DFT results

[r2SCAN+rVV10] Ca3DySb3 [No. 9]: electron mass (at 17° from the normal to the bc plane) = 1.1 m_e, electron mass (along b) = 1.1 m_e, electron mass (at 17° from c) = 1.9 m_e
[r2SCAN+rVV10] β-TeI [C2/m]: electron mass (along b) = 0.17 m_e, electron mass (along a) = 0.40 m_e, electron mass (normal to the ab plane) = 5.9 m_e